formula  case  method  remark  ΔE<sub>ads</sub> before reaction (negative if bound) [eV]  ΔE<sub>rxn</sub> from the separated reactants to the product [eV]
bromine-passivated (2×1) reconstruction of the silicon (001) surface, outside the reaction site  reaction SiH2Cl2(g) → SiH2Cl* + Cl* (dissociative adsorption) at the two atoms of one dimer (bare Si and bare Si), 2.36 nm² supercell  rev-vdW-DF2//r2SCAN+rVV10  not checked against measurements  -0.64  -1.98